CHCCHC* → 2 CHC* on O-precovered Ru(0001) (3.9 O/nm²), 1.02 nm² cell by optB88-vdW//rev-vdW-DF2 (remark: the same calculation in rev-vdW-DF2 missed its lab check on clean surfaces' barriers; the layer rearranges into a higher form than its reference, and a lower one may exist) -> energy barrier for the surface reaction from the adsorbed initial state 1.60 eV, reverse activation energy relative to the separately adsorbed products 1.03 eV, transition-state energy relative to that on the clean surface, both referenced to the gas phase 1.10 eV
*HCHO → *HCO + *H over Mo(110) by optB88-vdW//rev-vdW-DF2 (remark: the same calculation in rev-vdW-DF2 missed its lab check) -> energy barrier for the surface reaction from the adsorbed initial state 0.43 eV, E$_{TS}$ relative to the gas-phase reactant -1.90 eV